Simulation summary

We ran MGGAC on a (100)-oriented film of ZrPdAs2 (slab thickness of about 8 Å, indexed in the ordered cell, Pd atoms nearest the surface replaced with Pt) and found that its vacuum work function is 4.81 eV.
We ran HSE12 on tetragonal Zn2LaMg2(1 0 0) (I4/mmm) (4.3 Å thick layer) and found that its vacuum work function is 3.33 eV.
When the (110) surface of MnCo2Al (Fm-3m) (9.9 Å film) is calculated with HSE06 (remark: doubtful), the vacuum work function is 4.49 eV.
When tetragonal Ni4Pt4Co(1 0 0) (I4/mmm) (15.8 Å thick layer) is calculated with PBEsol, the vacuum work function is 5.06 eV.
We ran WC on cubic ZnRhSc2(1 1 0) (Fm-3m) (11.5 Å thick layer) and found that its vacuum work function is 3.67 eV.
When the (110) surface of Fe2Pt3Ni (P4/mmm) (7.6 Å film) is calculated with HSEsol (remark: doubtful: the run may have ended in a false, metastable or unconverged electronic or spin state), the vacuum work function is 4.73 eV.
When the (010) surface of YWO4 (Cmmm) (3.4 Å film) is calculated with LDA (remark: doubtful), the vacuum work function is 3.97 eV.
When orthorhombic MoP2(1 0 0) (Cmc2_1) (4.7 Å thick layer) is calculated with PBEsol, the vacuum work function is 4.42 eV.
We ran HSE06 on hexagonal Al3IrMg2(10-10) (P6_3/mmc) (13.6 Å thick layer) and found that its vacuum work function is 3.78 eV.
We ran r2SCAN+SOC on the (10-10) surface of Ti2InN (P63/mmc) (5.3 Å film) and found that its vacuum work function is 4.04 eV.
When trigonal Ni2ZrLaGe2(11-20) (P-3m1) (4.2 Å thick layer) is calculated with rev-vdW-DF2, the vacuum work function is 3.88 eV.
When monoclinic ZrSc5Sb6(0 1 0) (C2/m) (6.1 Å thick layer) is calculated with PBEsol, the vacuum work function is 4.07 eV.
We ran r²SCAN on tetragonal SnNi2LaP(1 0 0) (P4/nmm) (8.5 Å thick layer) and found that its vacuum work function is 3.95 eV.
When the (110) surface of Ir3ZnGa2 (P4/mmm) (8.5 Å film) is calculated with r²SCAN, the vacuum work function is 5.09 eV.
When a (100)-oriented film of SnScSr (slab thickness of about 7 Å, indexed in the ordered cell, Sc atoms nearest the surface replaced with Mn) is calculated with PBEsol, the vacuum work function is 3.15 eV.
We ran r²SCAN on tetragonal NiPd4(1 0 1) (I4/mmm) (8.1 Å thick layer) and found that its vacuum work function is 4.61 eV.
We ran LDA on orthorhombic Ni3B(1 0 0) (Cmcm) (6.8 Å thick layer) and found that its vacuum work function is 4.98 eV.
When a (010)-oriented film of Sn3Pd2RhYLa2 (thickness ≈ 13 Å, indexed as {10-10} in the underlying hexagonal cell) is calculated with HISS, the vacuum work function is 2.66 eV.
When tetragonal Rh3Ti2(0 0 1) (I4/mmm) (14.9 Å thick layer) is calculated with HSE12, the vacuum work function is 4.12 eV.
When orthorhombic NiYMg2(1 1 0) (Cmcm) (11.1 Å thick layer) is calculated with HSE06, the vacuum work function is 3.47 eV.
When monoclinic SnGaAu3(0 1 0) (P2_1/m) (6.3 Å thick layer) is calculated with HSE06, the vacuum work function is 4.52 eV.
When monoclinic SnZn2As3(0 1 0) (Cc) (18.3 Å thick layer) is calculated with LDA, the vacuum work function is 5.33 eV.
When the (100) surface of ThZn4 (I4/mmm) (8.4 Å film) is calculated with r2SCAN+SOC, the vacuum work function is 4.01 eV.
We ran HSE06 on orthorhombic AlFe(0 1 0) (Imma) (8.0 Å thick layer) and found that its vacuum work function is 4.52 eV.